{"formula": "Rh₅La₂B₄", "sg": "Fmmm", "case": "(010) surface", "xc": "PET-MAD, on structures that it relaxed and DFT didn't", "remark": "on (010), with the saddle 2.13 eV below the gas", "energy barrier for dissociating gaseous N₂ on the surface from a machine learning force field (MLFF), with structures optimised by the same model [eV]": 0.00}